compound; symmetry; functional; computed least direct gap [eV]
ordered Mg₀.₇₅Zn₀.₂₅O; I4/mmm; r²SCAN; 4.50
AuAcO2; R-3m; HSE06; 3.57
PtSrF₆; R3̄; r²SCAN; 3.30
In₂BaSiSe₆; I422; HSE06; 2.88
CaSO4; I41/a; HSE06; 8.33
CuNa₂H₃; P6̄2m; PBE; 0.19
ReTeS; F4̄3m; HSE06; 1.15
Ag₂SiSe₃; P1; HSE06; 2.33